Computed values

GeSiO₃ [R3̄] was studied in perturbation theory (r2SCAN), where its optical dielectric constant (AMSET input) equals 4.6.